Computed values

* Zr-doped BaTiO3 perovskite (4 Zr replacing Ti per 8 f.u.), one quasi-random cell, stress-free, space group Cc, pseudocubic axes a ≤ b ≤ c: LDA (remark: the same calculation in PBEsol on the r2SCAN+rVV10 structure missed its lab check) optical permittivity along a 5.40, optical permittivity along b 5.37, optical permittivity along c 5.37
* V/N co-substituted anatase TiO2 with 1 V on the Ti sublattice and 1 N on the O sublattice per 8 f.u., lowest arrangement found, stress-free, space group Cm, the ideal anatase cell's axes a ≤ b: LDA (remark: the same calculation in PBEsol on the r2SCAN+rVV10 structure missed its lab check) optical permittivity along a 7.28, optical permittivity along b 7.16, optical permittivity along c 6.65
* periodic (110) heterostructure of alternating SrTiO3 and CaZrO3 perovskite layers, 1 and 1 cation planes in turn, stress-free, space group Ccc2, pseudocubic axes a ≤ b: PBEsol on r²SCAN+rVV10 geometries (remark: this method missed its lab check) optical permittivity along a 5.11, optical permittivity along b 5.11, optical permittivity along c 4.82
* Ruddlesden-Popper phase Ca3Ti2O7, stress-free, space group Cmc21, the ideal Ruddlesden-Popper cell's axes a ≤ b: PBEsol on r²SCAN+rVV10 geometries (remark: this method missed its lab check) optical permittivity along a 5.51, optical permittivity along b 5.51, optical permittivity along c 5.25
* TiO2 with a rutile-type crystal structure, (100) film strained 50% of the way to the lattice of SnO2, space group Pnn2, the ideal rutile cell's axes: LDA (remark: the same calculation in PBEsol on the r2SCAN+rVV10 structure missed its lab check) optical permittivity along a 7.20, optical permittivity along b 7.61, optical permittivity along c 7.98
* perovskite SrTiO3 with 2 N substituting for O and 1 O vacancy per 8 formula units, lowest arrangement found, stress-free, space group P1, pseudocubic axes a ≤ b ≤ c: PBEsol (remark: the same calculation in PBEsol on the r2SCAN+rVV10 structure missed its lab check) optical permittivity along a 6.21, optical permittivity along b 6.26, optical permittivity along c 6.42
* PbTiO3 in its perovskite form, stress-free, space group P4mm, pseudocubic axes a ≤ b ≤ c: LDA (remark: the same calculation in PBEsol on the r2SCAN+rVV10 structure missed its lab check; functionals give different forms of the perovskite cell) optical permittivity along a 7.66, optical permittivity along b 7.66, optical permittivity along c 7.11
* anatase TiO2 supercell of 16 formula units with 1 Ti replaced by Ba and 1 O vacancy, lowest arrangement found, stress-free, space group Pm, the ideal anatase cell's axes a ≤ b: LDA (remark: the same calculation in PBEsol on the r2SCAN+rVV10 structure missed its lab check; the anatase cell is partly reconstructed) optical permittivity along a 6.61, optical permittivity along b 6.32, optical permittivity along c 5.96
* rutile TiO2 with 2 Al for Ti and 1 O vacancy in 8 formula units, lowest arrangement found, (110) film at -2% biaxial strain, space group Cm, the ideal rutile cell's axes a ≤ b: PBEsol on r²SCAN+rVV10 geometries (remark: this method missed its lab check) optical permittivity along a 5.41, optical permittivity along b 5.41, optical permittivity along c 6.32
* (Zn, W) co-doped rutile TiO2 with 1 Zn and 1 W on Ti sites in 8 formula units, lowest arrangement found, stress-free, space group P1, the ideal rutile cell's axes a ≤ b: PBEsol (remark: the same calculation in PBEsol on the r2SCAN+rVV10 structure missed its lab check; functionals give different space groups) optical permittivity along a 6.86, optical permittivity along b 6.85, optical permittivity along c 7.36
* rutile TiO2, (001) film clamped to the lattice of RhO2, space group P42/mnm, the ideal rutile cell's axes a ≤ b: PBEsol (remark: the same calculation in PBEsol on the r2SCAN+rVV10 structure missed its lab check) optical permittivity along a 7.63, optical permittivity along b 7.63, optical permittivity along c 8.66
* perovskite SrTiO3 with 1 Hf for Ti in 4 formula units, (110) film clamped to the lattice of SrRuO3, space group P1, pseudocubic axes a ≤ b: PBEsol (remark: the same calculation in PBEsol on the r2SCAN+rVV10 structure missed its lab check; for one orientation of the dopants) optical permittivity along a 5.57, optical permittivity along b 5.60, optical permittivity along c 5.59
* Ruddlesden-Popper Sr3Ti2O7 with 2 Sr replaced by Ba per 2 formula units, lowest arrangement found, stress-free, space group I4/mmm, the ideal Ruddlesden-Popper cell's axes a ≤ b: LDA (remark: the same calculation in PBEsol on the r2SCAN+rVV10 structure missed its lab check) optical permittivity along a 5.67, optical permittivity along b 5.67, optical permittivity along c 5.35
* BiAlO3 in its perovskite form, stress-free, space group R3c, pseudocubic axes a ≤ b ≤ c: LDA (remark: the same calculation in PBEsol on the r2SCAN+rVV10 structure missed its lab check) optical permittivity along a 6.23, optical permittivity along b 6.25, optical permittivity along c 6.25
* Ruddlesden-Popper Sr2TiO4 with 1 Sr replaced by Ba per 4 formula units, stress-free, space group P4mm, the ideal Ruddlesden-Popper cell's axes a ≤ b: PBEsol (remark: the same calculation in PBEsol on the r2SCAN+rVV10 structure missed its lab check) optical permittivity along a 5.16, optical permittivity along b 5.16, optical permittivity along c 4.87
* 8-formula-unit SrTiO3 perovskite supercell with 1 La substituted for Sr and 1 N for O, lowest arrangement found, stress-free, space group P1, pseudocubic axes a ≤ b ≤ c: PBEsol (remark: the same calculation in PBEsol on the r2SCAN+rVV10 structure missed its lab check) optical permittivity along a 6.38, optical permittivity along b 6.34, optical permittivity along c 6.84